Computed values

Within PBEsol, Ga3AlN4 in Pm (-3% biaxial strain in the (001) plane) is found to have a ΔE vs. the undeformed cell of 25.62 meV per atom and an avg. in-plane stress (+ = tension) of -12.47 GPa. Within PBE, SrCaCd4Sb4 in P-3m1 (+1% biaxial strain in the (0001) plane) (remark: doubtful: it includes the strain energy of another functional's geometry) is found to have a ΔE vs. the undeformed cell of -3.590 meV per atom. Within PET-MAD-S 1.6 (machine-learned potential), Re2Cr in P-3m1 (+2.4% biaxial strain in the (10-10) plane, other dimensions held) is found to have a ΔE vs. the undeformed cell of 32.15 meV per atom and an avg. in-plane stress (+ = tension) of 14.84 GPa. Within PBEsol, C in Fd-3m (+1.5% biaxial strain parallel to (111)) is found to have a ΔE vs. the undeformed cell of 9.138 meV per atom and an avg. in-plane stress (+ = tension) of 17.89 GPa. Within PET-MAD-S 1.6 (machine-learned potential), macedonite (PbTiO₃) ([001] axis strained uniaxially by +0.5%) is found to have a ΔE vs. the undeformed cell of 0.044 meV per atom and a tension-positive uniaxial stress of 0.144 GPa. Within PET-MAD-S 1.6+D3(BJ) (machine-learned potential), the bismuth telluride Bi₈Te₉ in R-3m ([11-20] axis strained uniaxially by +0.75%) is found to have a ΔE vs. the undeformed cell of 0.213 meV per atom and a tension-positive uniaxial stress of 0.255 GPa. Within PBEsol, CaLa2S4 in I-42d (-2% biaxial strain in the (001) plane) is found to have a ΔE vs. the undeformed cell of 9.081 meV per atom and an avg. in-plane stress (+ = tension) of -3.369 GPa. Within MACE-MPA-0 (machine-learned potential), hexagonal diamond Si in P63/mmc (-2.25% biaxial strain in the (0001) plane, other dimensions held) is found to have a ΔE vs. the undeformed cell of 14.72 meV per atom and an avg. in-plane stress (+ = tension) of -5.337 GPa. Within GFN1-xTB (tight binding), NiSi2 in Fm-3m (-2.4% biaxial strain in the (110) plane) is found to have a ΔE vs. the undeformed cell of 3.944 meV per atom and an avg. in-plane stress (+ = tension) of -1.462 GPa. In₂TeS in Fmmm ((001) biaxial strain, ε∥ = +1%, ε⊥ = 0) was studied in MACE-MPA-0 (machine-learned potential), where its ΔE vs. the undeformed cell equals 1.273 meV per atom and its avg. in-plane stress (+ = tension) equals 0.639 GPa. Within PBEsol, the tin silicide Sn₉Si₇ in Cmm2 (-0.8% biaxial strain parallel to (001)) is found to have a ΔE vs. the undeformed cell of 1.216 meV per atom and an avg. in-plane stress (+ = tension) of -0.788 GPa. MnFePtNi₅ intermetallic in P4/mmm ((100) biaxial strain, ε∥ = -3%, ε⊥ = 0) was studied in PET-OMat-S (machine-learned potential), where its ΔE vs. the undeformed cell equals 24.16 meV per atom and its avg. in-plane stress (+ = tension) equals -13.64 GPa.